First-principles data

formula, space group, method, formation enthalpy [eV/atom], measured
KZnInF6, P-31c, r2SCAN, -2.81, -
Ni5ZrSi2, Immm, r2SCAN, -0.55, -
Zn2VTi5, I4/mmm, r2SCAN, -0.09, -
Al3NiCa, Pnma, r2SCAN, -0.48, -
Mn2KCs3Br9, P-3m1, r2SCAN+U+rVV10, -1.60, -
GdSBr, P21/c, r2SCAN+rVV10, -2.28, -
PdNbTa6, Cmmm, r2SCAN, -0.06, -
ScZr2Mn9, C2, r2SCAN, -0.07, -
MgAgAs-type PdErSb, -, r2SCAN, -1.25, -
EuRbFr2F6, Fm-3m, r2SCAN, -3.33, -
Ni2La, P6/mmm, r2SCAN, -0.26, Ni2La (phase not stated): formation enthalpy = -59.9 kJ/mol
RuLa4Si, C2/c, r2SCAN, -0.43, -
C8H7NO6, P21/m, r2SCAN+rVV10, -0.60, -
IrRh2V3, Ima2, r2SCAN, -0.48, -
BaZn2AlGe, I4mm, r2SCAN, -0.37, -
Ba4PdP, C2/m, r2SCAN+rVV10, -0.68, -
C7H5FO2, P21/c, r2SCAN+rVV10, -0.44, -
Y6IrI10, P-1, r2SCAN+rVV10, -1.48, -
La5YTe6, C2/m, r2SCAN+rVV10, -1.79, -
GaCo4Mn2Si, R-3m, r2SCAN, -0.36, -
Au2Pd4Ti, C2/m, r2SCAN, -0.39, -
AlFe8TaZr2, R3m, r2SCAN, -0.17, -
CuRbAsCl6, C2, r2SCAN+U+rVV10, -1.06, -
CaCuO2, Cmmm, r2SCAN, -1.91, -
Co3CrTa2, R-3m, r2SCAN, -0.06, -
Cu2Zn(PO4)(OH)3·2H2O, P21/c, r2SCAN, -1.31, -
InAu8Sb4, P-1, r2SCAN, -0.01, -
Mg2ZrRh3, P4/mmm, r2SCAN, -0.72, -
PaCeNa2Te4, P2/m, r2SCAN+rVV10, -1.30, -
C2H6N2O, P21/c, r2SCAN+rVV10, -0.43, -
SnGa4Pd3Ba2, P-4m2, r2SCAN, -0.64, -
Os3NiRb2O12, C2, r2SCAN, -1.30, -